GGA-PBEsol run on Ruddlesden–Popper Sr3Ti2O7 [I4/mmm] finished: hole mass (harmonic mean over directions) = 1.370 m_e
GGA-PBEsol run on Ni3PdFe2Mn2 [P4mm], -1.5% uniaxial strain along [001] finished: density of states within about 0.2 eV of the Fermi level = 0.803 states/eV per atom, spin polarisation near the Fermi level = -49.31 %, largest spin moment on one atom = 3.453 μB, energy relative to the unstrained cell = 0.794 meV/atom, uniaxial stress, positive in tension = -1.460 GPa